DFT results

MeSH adsorbed on Mo(110), with half a layer of O in threefold hollows (2×1), coverage 0.89 per nm², intact by r2SCAN+rVV10 (remark: at best metastable, as a reacted form is lower in r2SCAN+rVV10) => shortest bond from adsorbate S to surface Mo 2.58 Å, shortest hydrogen bond (S-H···O, from the adsorbate's H to the acceptor) 2.21 Å, largest change in S-H bond length on adsorption 0.009 Å, largest change in C-H bond length on adsorption 0.003 Å, largest change in S-C bond length on adsorption 0.001 Å
low quartz (SiO2), gallium dopant on a silicon site, net spin 2 μB at charge +1 and 1 μB at charge 0, in a metastable form at charge 0 by HISS (remark: from an extrapolated curve; such values missed their lab check) => relaxation energy (charge +1, from the geometry of charge 0) 1.35 eV, Huang Rhys factor (charge +1, from the geometry of charge 0) 30
gas-phase dissociative electron attachment e⁻ + Mo(NtBu)2(OH)2 → Mo(NtBu)2(OH) + OH⁻ by ωB97M-V//ωB97X-D3(BJ) (remark: not checked against measurements) => thermochemical threshold energy at 0 K 2.58 eV
Ir(acac)3 adsorbed on Al/Ir-terminated IrAl(110), acac: acetylacetonate by rev-vdW-DF2 (remark: this method missed its lab check on binding energies) => harmonic free energy of adsorption at 10 Pa (200 °C) 0.45 eV, harmonic free energy of adsorption at 10 Pa (300 °C) 0.81 eV, harmonic free energy of adsorption at 10 Pa (400 °C) 1.17 eV
clean GaAs(001)-β2(2×4), strained by +3.0% in its plane, reaction 2 As (top layer) → As2(g) + a dimer vacancy (desorption of a group V dimer) at the two atoms of one dimer (bare As and bare As), the dimer is a top one, 2.71 nm² cell by HSE06-D3(BJ)//r2SCAN+rVV10 (remark: not checked against measurements; for the first to leave a perfect terrace) => reaction energy (to the separated products) 3.92 eV
CH2CHCH2O adsorbed on Rh(111) precovered with 5.7 CO per nm², 1.57 nm² cell by r2SCAN+rVV10//rev-vdW-DF2 (remark: the same calculation in rev-vdW-DF2 missed its lab check on clean surfaces; the slab's lower magnetic state isn't used) => formation energy (against CH4(g), H2O(g) and H2(g)) 2.48 eV
nitrogen–tellurium neutral-atom pair in isolation, lowest electronic state found, head-on collision, by centre-of-mass energy by scalar-relativistic PBE0 (remark: not checked against measurements) => distance of closest approach (at 1 eV) 1.500 Å, distance of closest approach (at 3 eV) 1.443 Å, distance of closest approach (at 10 eV) 1.321 Å, distance of closest approach (at 30 eV) 1.152 Å, distance of closest approach (at 100 eV) 0.908 Å, distance of closest approach (at 300 eV) 0.671 Å
ordered GeSe0.75S0.25 in P-1, lanthanum dopant on a germanium site, an ordered alloy, on the 2i site with 1 S + 2 Se neighbours at a mean 2.53 Å by r2SCAN+rVV10 with HSE06 band edges + a hydrogenic model with r2SCAN's band mass (remark: less sure for a partly filled d or f shell; this method missed its lab check) => transition level above valence band (+1/0) 1.44 eV, transition level below conduction band (+1/0) 0.01 eV
diamond cubic Si, zinc on a lattice site paired with an interstitial copper atom, charge +1, spin 1, about C3v symmetry, nucleus: Si with 4 Si at 2.36 to 2.37 Å, 3.79 Å from the atom with the most spin, mean of 6 alike by PBEsol on HSE06 geometries (remark: the ground state is unsure; probably depends on the cell's size) => net spin on the atom (in its Voronoi cell) 0.026 electrons
monolayer BN on a polar monolayer of α-In2Se3-type Ga2Se3, √7×√7 on √3×√3 cells, rotated by 11°, the polar layer strained to fit, the polar layer's dipole towards BN, which lies on its fourfold side by r2SCAN+rVV10 (remark: not checked against measurements) => valence band maximum relative to the vacuum above (at 0.50 of the way from Γ to K in the supercell's folded zone) -5.076 eV, share of the valence band maximum on layer 1 from the bottom 100 %, share of the valence band maximum on layer 2 from the bottom 0.00 %, conduction band minimum relative to the vacuum above (at Γ in the supercell's folded zone) -3.703 eV, share of the conduction band minimum on layer 1 from the bottom 99 %, share of the conduction band minimum on layer 2 from the bottom 1 %
gas-phase reaction Sn(iPr)(NMe2)3 → SnH(NMe2)3 + propene by PBE0-D3(BJ) (remark: not checked against measurements) => activation enthalpy at 298 K (one step) 291.1 kJ/mol, activation entropy at 298 K and 1 bar (one step) -7 J/(mol K)
oxygen interstitial defect in amorphous In-Ga-Zn oxide of metal composition In:Ga:Zn = 2:1:1, at a site where it rests at charge 0 as a peroxide ion, with O bonded to In at 2.25 Å, In at 2.34 Å, and O bonded to In at 2.23 Å, In at 2.29 Å, In at 2.30 Å by DD-PBE0 (remark: a learned potential made the glass; not checked against measurements, and a related check on crystals missed; a single hole may be bound too weakly; one site in one model; a lower form of another sort isn't counted) => effective correlation energy U -0.81 eV